Simulation summary

| Compound | Symmetry | Case | Method | Remark | Result |
|---|---|---|---|---|---|
| BF2 | No. 14 | pressurized to 1 GPa | r2SCAN+D3(BJ) | - | lowest optical phonon at the zone centre (negative if imaginary) 44.65 cm⁻¹ |
| Ta2NbAsN2 | Amm2 | - | DFT-r2SCAN | - | lowest optical phonon at the zone centre (negative if imaginary) 155.7 cm⁻¹ |
| ZrSc2Ba3O9 | No. 164 | biaxial ε_∥ = +3%, (11-20) plane | MACE-MPA-0 (machine-learned potential) | - | lowest optical phonon at the zone centre (negative if imaginary) 66.13 cm⁻¹ |
| GaBiAg2Te4 | No. 82 | - | DFT-r2SCAN | - | lowest optical phonon at the zone centre (negative if imaginary) 22.75 cm⁻¹; mean electronic relative permittivity 10.62; long-wavelength refractive index (mean over directions) 3.259 |
| Sn8CuCo | No. 21 | - | DFT-r2SCAN | - | lowest optical phonon at the zone centre (negative if imaginary) 43.19 cm⁻¹ |
| ZnPd3Fe2 | No. 123 | - | SevenNet-l3i5 (machine-learned potential) | - | lowest optical phonon at the zone centre (negative if imaginary) 43.45 cm⁻¹ |
| rhombohedral FeBiO3 | - | ε_biax = -3% in the (0001) plane, all other strains zero | PBEsol0 | - | lowest optical phonon at the zone centre (negative if imaginary) 96.57 cm⁻¹ |
| Zn3Co | No. 139 | - | PET-OMat-S (machine-learned potential) | - | lowest optical phonon at the zone centre (negative if imaginary) 126.4 cm⁻¹ |
| TiLi2O3 | No. 65 | lattice parameters set to Li2ZrO3 values | DFT-HSE06 | - | lowest optical phonon at the zone centre (negative if imaginary) -373.9 cm⁻¹ |
| ordered Zn0.75Cd0.25S | No. 38 | - | HISS+SOC | - | lowest optical phonon at the zone centre (negative if imaginary) 31.68 cm⁻¹ |
| LaKS2 | No. 166 | uniaxial [1-100] strain of -1.5% | PET-OMat-S (machine-learned potential) | - | lowest optical phonon at the zone centre (negative if imaginary) 86.96 cm⁻¹ |
| CoCdOS | No. 129 | - | MACE-MPA-0 (machine-learned potential) | doubtful: it relaxed to a cell whose proportions differ from the given one's by over 8% | lowest optical phonon at the zone centre (negative if imaginary) -70.07 cm⁻¹ |
| Bi3AsO4F4 | No. 1 | - | HSE06+D3(BJ) | - | lowest optical phonon at the zone centre (negative if imaginary) 56.29 cm⁻¹ |
| Ge5SSe2Te2 | R3m | - | DFT-r2SCAN | - | lowest optical phonon at the zone centre (negative if imaginary) 34.93 cm⁻¹ |
| MnNiRhTa | No. 119 | - | DFT-PBEsol | not the ground state | lowest optical phonon at the zone centre (negative if imaginary) 159.0 cm⁻¹ |
| YAsV2O8 | No. 119 | - | DFT-PBEsol | - | lowest optical phonon at the zone centre (negative if imaginary) -202.8 cm⁻¹; mean electronic relative permittivity 5.895; long-wavelength refractive index (mean over directions) 2.428; birefringence (extraordinary less ordinary index) 0.335 |
| In4TeSe2S | No. 8 | biaxial ε_∥ = -3%, (100) plane | rVV10 | - | lowest optical phonon at the zone centre (negative if imaginary) 37.03 cm⁻¹ |
| Sn2Si3C4Ge | P3m1 | - | DFT-r2SCAN | - | lowest optical phonon at the zone centre (negative if imaginary) 72.85 cm⁻¹ |
| Hf3WO8 | No. 187 | - | r2SCAN+rVV10 | - | lowest optical phonon at the zone centre (negative if imaginary) 16.02 cm⁻¹ |
| Bi2Al2Ca | No. 166 | - | DFT-PBEsol | - | lowest optical phonon at the zone centre (negative if imaginary) 49.88 cm⁻¹ |
| Zn2AgMg | No. 123 | - | DFT-r2SCAN | - | lowest optical phonon at the zone centre (negative if imaginary) 100.5 cm⁻¹ |
| InAlSi2S6 | No. 8 | - | HSE06+D3(BJ) | - | lowest optical phonon at the zone centre (negative if imaginary) 64.00 cm⁻¹ |
| TiScN | No. 187 | lattice parameters set to ScZrN values | DFT-PBEsol | - | lowest optical phonon at the zone centre (negative if imaginary) 61.06 cm⁻¹ |
| Sn2TiS3Se3 | P3m1 | at 2 GPa | rVV10 | - | lowest optical phonon at the zone centre (negative if imaginary) 26.57 cm⁻¹ |
| Ga2Te3 | No. 109 | - | DFT-PBEsol | - | lowest optical phonon at the zone centre (negative if imaginary) 26.77 cm⁻¹ |
| infinite-layer CuCaO2 | - | biaxial ε_∥ = +2%, (100) plane | SOGGA | - | lowest optical phonon at the zone centre (negative if imaginary) 74.91 cm⁻¹ |
| Ga2La4O | No. 139 | - | DFT-PBEsol | - | lowest optical phonon at the zone centre (negative if imaginary) 24.48 cm⁻¹ |
| Ta2Si3C4Ge | No. 119 | biaxial ε_∥ = -1.5%, (110) plane | PET-OMat-S (machine-learned potential) | - | lowest optical phonon at the zone centre (negative if imaginary) 51.47 cm⁻¹ |
| BaFe2SbAs | I4mm | - | DFT-PBEsol | - | lowest optical phonon at the zone centre (negative if imaginary) 96.27 cm⁻¹ |
| pyrite-type SiO2 | - | pressurized to 3 GPa | BKS (force field) | - | lowest optical phonon at the zone centre (negative if imaginary) 307.9 cm⁻¹ |
| NiO2 | No. 186 | biaxial ε_∥ = +1.5%, (0001) plane | optB86b-vdW+U | - | lowest optical phonon at the zone centre (negative if imaginary) 38.53 cm⁻¹ |
| WZr2 | No. 12 | - | DFT-PBEsol | - | lowest optical phonon at the zone centre (negative if imaginary) 77.84 cm⁻¹ |